Calculated properties

The band of the Si-O stretch of OH bonded to Si (mixed with the Si-O stretch of O bonded to Ru and Si; the higher in wavenumber of 2 such; one mode per cell) at the reacting site before the step O-H* + O-Ru(EtCp)* → (O)2Ru* + EtCpH (earlier: Ru(EtCp)(dmpd) binds at O-H and loses dmpd as Hdmpd; dmpd = 2,4-dimethylpentadienyl) on a-SiO2 terminated by OH at an areal density of 4.1 nm⁻² (1.5 nm² cell) was studied in r²SCAN+rVV10 (remark: not checked against measurements; one small patch, and a learned potential made the glass), where its infrared band strength per cell for out-of-plane polarisation equals 110 km/mol.

A Cr interstitial in ordered In0.25Al0.75P in P-43m, #215 (an ordered alloy) was studied in r²SCAN with HSE06 band edges (remark: a lower state may be missing), where its ZPL position for electron capture by a center of charge +2 equals 2.06 eV, its relaxation energy for electron capture in charge state +2 equals 0.23 eV and its full width at half maximum of the emission band at 300 K for electron capture at charge +2 equals 0.28 eV.

Within r²SCAN+rVV10, an F atom (bonded to Si, and to Ti of the surface) of intact adsorbed SiF2 on clean C54 TiSi2(001) surface (coverage 0.64 per nm²) (remark: the thin slab distorts; the surface is metastable, as it has a lower form; a bond of the surface opens) is found to have a F–Si bond length of 1.73 Å, a F–Ti bond length to the surface of 2.14 Å and a Δz above the uppermost heavy atom of the adsorbate-free surface of 2.1 Å.

an extra Cl atom in amorphous Ti42C17N41 (mean over cells, without zero-point energy) was studied in r2SCAN (remark: not checked against measurements; the glass itself settled at a saddle, which makes this unsure; an unconverged hop may be higher; leaves out a cell with no converged saddle; for H in metallic glasses such barriers are mostly above the measured ones; a learned potential made the glass), where its per-atom activation energy of the permeation coefficient with Cl2 gas as the reference state equals 2.97 eV.

An O atom (bonded to 1 In and 2 Zn; 2.28 Å from the defect) at an O vacancy (charge +2; the missing O was bonded to 2 In and 2 Zn; nearest metals Zn at 2.3 Å, In at 2.3 Å, In at 2.4 Å, Zn at 2.9 Å and Zn at 3.2 Å) in non-crystalline In–Ga–Zn oxide with [In]:[Ga]:[Zn] = 1:1:2 was studied in r2SCAN (remark: such values missed their lab check; a learned potential made the glass; includes a lasting rearrangement of the glass), where its ¹⁷O quadrupolar coupling constant C_Q equals 3.29 MHz and its asymmetry ηQ of the quadrupole coupling tensor equals 0.44.

Within HSE06 on r²SCAN+rVV10 geometries, an antiparallel bilayer in AbC BaC stacking made of CdI2-type ZnCl2 lying on PtS2 (sites lettered from the bottom, anions in capitals, strained to a common lattice) (remark: not checked against measurements) is found to have a calculated band gap of 2.7 eV.

Within transition-state theory on r²SCAN+rVV10, the reaction Ge-Se + HF → Ge-F + H-Se of one molecule with one Ge-Se bond in amorphous-phase GeSe2 (at one 2.41 Å bond picked as typical, with the attacked Ge bonded to 4 Se, and the leaving Se to 2 Ge at an angle of 103° to the bond) (remark: not checked against measurements; a learned potential made the glass; rough, as the saddle's unstable mode wasn't resolved; includes a lasting rearrangement of the glass; a higher saddle may lie on the way; no tunnelling or back reaction) is found to have a log10 of the reaction rate per bond in s⁻¹ at 400 °C, in equilibrium with the gas at 1 bar of -1.6 and a log10 of the reaction rate per bond in s⁻¹ at 900 °C, in equilibrium with the gas at 1 bar of 1.6.

Within RPBE//rev-vdW-DF2, SiH3CH3_ad → CH3_ad + SiH3_ad on Cl-precovered TaSi2(10-12) (Si-term., 9.2 Cl_ad/nm²) (1.53 nm² cell) (remark: not checked against measurements; the surface itself rearranges; the layer rearranges into a higher form than its reference, and a lower one may exist; the layer has a lower arrangement that the search missed; may include a further rebuilding of the surface; the layer is metastable) is found to have a reaction energy E_rxn, non-interacting separate adsorbates of 2.82 eV.

gaseous Sn(CH2SiMe3)Cl3 (name: trichloro(trimethylsilylmethyl)tin) was studied in binary-encounter-Bethe (BEB) theory on G0W0 levels//ωB97X-D3(BJ) (remark: this method missed its lab check), where its maximum total EI cross section equals 29.3 Å².

Be at the Ni position in Ni3Si in Pm-3m, #221 (rich limits set by the pure elements or spontaneous vacancies, ignoring other compounds) was studied in optB86b-vdW on r²SCAN geometries (remark: not checked against measurements), where its Be impurity formation energy in the Ni-rich limit, referenced to bulk Be equals -0.24 eV and its Be impurity formation energy in the Si-rich limit, referenced to bulk Be equals -0.84 eV.

Os at the Zr position in m-ZrO2 (charge +3, spin 1/2, about C1 symmetry, nucleus: O with 1 Os at 1.96 Å and 2 Zr at 2.16 to 2.17 Å, 1.96 Å from the atom with the most spin) was studied in r²SCAN on HSE06 geometries (remark: in a test radical the isotropic part was over 25% off the all-electron value), where its isotropic hyperfine parameter a for ¹⁷O equals -2.72 MHz and its ¹⁷O dipolar hyperfine coupling T (A∥ = a_iso + 2T) equals -5.12 MHz.

A defect pair of C at the N position and Ca at the Al position in wurtzite AlN in P63mc, #186 (charge 0, atom: Ca with 4 N at 2.20 to 2.89 Å and 1 C at 2.22 Å, part of the defect) was studied in HSE06 ΔSCF on r²SCAN geometries (remark: such values missed their lab check, which had only other elements), where its Ca 2p core-level binding energy shift relative to substitutional Ca on the Al site in charge state -1 equals 1.23 eV.

Within PBEsol ΔSCF on r²SCAN+rVV10 geometries, a surface Hf atom (bonded to 3 O and 4 F, and to N of the adsorbate; 2.6 Å below the adsorbate-free surface's top heavy atom) beside intact adsorbed Hf(NMe2)4 on amorphous HfO2 with 6.7 F per nm² (coverage 0.84 per nm²) (remark: its lab check passed, but had no case like this; one small patch, and a learned potential made the glass; the surface is metastable, as it has a lower form; less sure for a transition metal in a compound) is found to have a Hf 4f7/2 relative binding energy (substrate line set to zero) of 0.55 eV.

K at an W site in a-W2C (mean over sites) was studied in r2SCAN (remark: not checked against measurements; a learned potential made the glass), where its substitutional defect formation energy (bulk K and bulk W reservoirs) equals 3.69 eV.

Within r²SCAN+rVV10, the reaction B-O + H2S → B-SH + H-O of one molecule with one B-O bond in borophosphosilicate glass (BPSG) with 3 B and 2 P atoms per 14 Si atoms (Si28B6P4O75 cell) (at one 1.38 Å bond picked as typical, with the attacked B bonded to 3 O, and the leaving O to 1 B and 1 P at an angle of 142° to the bond, before the molecule comes) (remark: the glass is a bond-switching model) is found to have a Bader atomic charge Q of the attacked boron centre of 2.43 e and a net Bader charge on the departing O of -1.59 e.

Within harmonic transition-state theory on rev-vdW-DF2, the reaction Ir(EtCp)* → Ir* + (EtCp)* on Ir(211) (remark: this method missed its lab check on barriers; an adsorbate's ring lies on the surface, and has nearly left its metal; the saddle has no imaginary mode on a rigid slab; the barrier may be too low, as DFT didn't follow the whole path; a much lower path may exist) is found to have a base-10 logarithm of the forward reaction rate constant in s⁻¹ at 200 °C of -1.0, a base-10 logarithm of the forward reaction rate constant in s⁻¹ at 300 °C of 1.5 and a base-10 logarithm of the forward reaction rate constant in s⁻¹ at 400 °C of 3.3.

Within PBEsol on HSE06 geometries, a defect pair of Be at the Si position and Ge at the Si position in 4H-SiC (4H polytype, charge -1, spin 1/2, on the hexagonal site of Si and the hexagonal site of Si, about C1 symmetry, nucleus: Si with 4 C at 1.86 to 1.90 Å, 1.86 Å from the atom with the most spin) (remark: the isotropic part lacks core polarization) is found to have a ²⁹Si Fermi contact term of 17.8 MHz and an axial component b of the ²⁹Si hyperfine tensor (A∥ = a + 2b) of -1.25 MHz.

Within rev-vdW-DF2, the band of the symmetric Sn-F stretch of F bonded to two Sn (6 modes per cell) on fluorinated rutile SnO2(110), with 4.7 terminal F and 4.7 bridging F per nm² (1.3 nm² cell) (remark: not checked against measurements) is found to have an infrared band strength per cell for out-of-plane polarisation of 51 km/mol.

Within LAK on r²SCAN geometries, an In atom (bonded to 6 O; 2.80 Å from the defect) at interstitial H (charge -1; as a hydroxyl; nearest metals Ga at 2.3 Å, Zn at 2.6 Å, Ga at 2.6 Å, In at 2.8 Å and Zn at 2.9 Å) in amorphous In-Ga-Zn oxide (In:Ga:Zn = 1:4:1) (remark: such values missed their lab check, which had only other elements; a learned potential made the glass; metals trap two of the electrons, and in HSE06 such forms are almost never as stable as charge +1; includes a lasting rearrangement of the glass) is found to have a ¹¹⁵In quadrupole coupling C_Q (eQV_zz/h) of -195 MHz.

Within optB88-vdW//rev-vdW-DF2, H2* → 2 H* on Ru(10-15) with 1.8 nm⁻² of preadsorbed 2,3-dimethylbutadiene (1.69 nm² cell, dmbd: 2,3-dimethylbutadiene) (remark: the same calculation in rev-vdW-DF2 missed its lab check on clean surfaces' barriers; no saddle was found on the path) is found to have a height of the proposed path's energy maximum above the individually adsorbed products of 0.71 eV and a maximum energy along the proposed reaction path, relative to the gas-phase reactant of -0.48 eV.

Within HSE06 on r²SCAN geometries, an In atom (bonded to 6 O; 3.62 Å from the defect) at interstitial H (charge -1; as H on metal; nearest metals In at 1.8 Å, In at 2.0 Å, Zn at 2.9 Å, Zn at 3.1 Å and In at 3.4 Å) in amorphous In-Zn oxide (In:Zn = 2:1) (remark: such values missed their lab check, which had only other elements; a learned potential made the glass; usually not the lowest form at this charge) is found to have a ¹¹⁵In quadrupole coupling C_Q (eQV_zz/h) of -202 MHz.

Within binary-encounter-Bethe (BEB) theory on G0W0 levels//ωB97X-D3(BJ), gaseous Ga(OAc)2 (name: bis(acetato)gallium) (remark: not checked against measurements) is found to have an electron-impact TICS at 10 eV of 0.167 Å², an electron-impact TICS at 12 eV of 0.494 Å², an electron-impact TICS at 15 eV of 1.80 Å², an electron-impact TICS at 20 eV of 5.31 Å², an electron-impact TICS at 30 eV of 11.0 Å² and an electron-impact TICS at 50 eV of 16.5 Å².

Within PBEsol on HSE06 geometries, a defect pair of Mg at the Si position and a Si-on-N antisite in β-Si3N4 (charge 0, spin 1/2, on the N site with 3 Si at a mean 1.73 Å, about Cs symmetry, nucleus: Si with 3 N at 1.75 to 1.76 Å, with the most spin) (remark: the isotropic part lacks core polarization) is found to have a ²⁹Si Fermi contact term of -589 MHz and an axial component b of the ²⁹Si hyperfine tensor (A∥ = a + 2b) of -29.6 MHz.

Within HISS, a C vacancy near the interface of SiO2 on 4H-SiC(1-100) (0.2 Å into the 4H-SiC from interface 2, at a site bonded to 1 O + 3 Si, Fermi level at the VBM of 4H-SiC, against graphite) (remark: one site in one model; the defect moves or rebonds away from this site; not checked against measurements) is found to have an E_f (q = +2) of -3.46 eV.

Within harmonic transition-state theory on optB88-vdW//rev-vdW-DF2, the reaction chd* → cyclo[CH2CHCHCHCHCH]* + H* on Mo(110) precovered with 2.3 acac per nm² (1.75 nm² cell, acac: acetylacetonate, chd: 1,3-cyclohexadiene) (remark: the same calculation in rev-vdW-DF2 missed its lab check on clean surfaces' barriers; the layer has a lower arrangement that the search missed; may be too fast, as any rise to the separated fragments isn't counted) is found to have a base-10 logarithm of the forward reaction rate constant in s⁻¹ at 200 °C of 11.2, a base-10 logarithm of the forward reaction rate constant in s⁻¹ at 300 °C of 11.6 and a base-10 logarithm of the forward reaction rate constant in s⁻¹ at 400 °C of 11.8.

Within PBEsol on HSE06 geometries, Al on Si's site next to Al on Si's site in Si2N2O in Cmc21 (charge +1, spin 3/2, about C1 symmetry, nucleus: N with 2 Si at 1.77 Å and 1 Al at 1.90 Å, 2.88 Å from the atom with the most spin) (remark: not a gapped ground state in this method) is found to have an a_iso(¹⁴N) of 3.58 MHz, an axial part b of the ¹⁴N hyperfine interaction (A∥ = a_iso + 2b) of 7.20 MHz, a ¹⁴N nuclear quadrupole coupling constant of 1.94 MHz and a Voronoi spin population of the atom of 0.466 electrons.

SiH3OCH(CH3)2(ads) → SiH2OCH(CH3)2(ads) + H(ads) on Ti5Si3(0001) with mixed Si/Ti termination was studied in rev-vdW-DF2 (remark: not checked against measurements; the program warned about an electronic state), where its reaction energy E_rxn, non-interacting separate adsorbates equals -1.01 eV.

Within HSE06, an Si vacancy containing added H near the interface of Si3N4 with the (001) face of Si (3.8 Å into the Si from interface 1) (remark: one site in one model; the passivant doesn't stay bonded at the defect; includes a wider rearrangement of the stack; not checked against measurements) is found to have an energy gain on capture of a free H atom (positive if bound) without change of the charge state +1 of 3.09 eV.

Within DD-PBE0 on HSE06 geometries, Fe at the Hf position in zircon-type HfSiO4 (charge -2, spin 2, about D2d symmetry, nucleus: O with 1 Si at 1.60 Å and 1 Hf at 2.03 Å, 2.39 Å from the atom with the most spin, mean of 4 alike) is found to have an isotropic hyperfine parameter a for ¹⁷O of -5.27 MHz, a ¹⁷O dipolar hyperfine coupling T (A∥ = a_iso + 2T) of -1.46 MHz, a ¹⁷O CQ of -3.41 MHz and a Voronoi spin population of the atom of 0.025 electrons.

An O atom (bonded to 1 In and 3 Zn; 2.63 Å from the defect) at an O vacancy with one H 2.1 Å away (charge -1; as H on metal; the missing O was bonded to 2 In and 2 Zn; the metals nearest to the vacant site are In at 1.4 Å, Zn at 2.2 Å, Zn at 2.6 Å, Zn at 2.7 Å and In at 2.7 Å) in non-crystalline In–Ga–Zn oxide with [In]:[Ga]:[Zn] = 5:1:6 was studied in LAK on r²SCAN geometries (remark: such values missed their lab check; a learned potential made the glass; the structure isn't a minimum in HSE06; it may ionize in a larger cell; metals trap two of the electrons, and in HSE06 such forms are almost never as stable as charge +1), where its ¹⁷O quadrupolar coupling constant C_Q equals -1.27 MHz.

splitting of Si(OH)2F–CH3 (a cluster mimicking low-k organosilica) at the Si–C bond by H3PO4 under aqueous conditions (3 further explicit waters, etchant at 1 mol/L, associative path) was studied in ωB97M-V/SMD//B3LYP-D4 (remark: this method missed its lab check), where its electronic part (gas phase) of the Gibbs activation barrier at 25 °C equals 15.7 kJ/mol, its implicit solvation term in ΔG‡ (25 °C) equals 86.9 kJ/mol, its zero-point energy contribution to the Gibbs free energy of activation at 25 °C equals 5.8 kJ/mol, its thermal correction to ΔH‡ at 25 °C (ZPE not included) equals -6.9 kJ/mol and its −TΔ‡S (25 °C) equals 68.7 kJ/mol.

Within HSE06 on r²SCAN geometries, an O atom (bonded to 3 Ga; 3.93 Å from the defect) at an O vacancy (charge 0; the missing O was bonded to 3 Ga; nearest metals Ga at 1.5 Å, Ga at 1.6 Å, Ga at 2.1 Å, Ga at 3.6 Å and Ga at 3.7 Å) in amorphous Ga-Zn-O with Ga:Zn = 5:1 (remark: such values missed their lab check; a learned potential made the glass; the sign means little, as η is near 1) is found to have a ¹⁷O quadrupolar coupling constant C_Q of -4.43 MHz.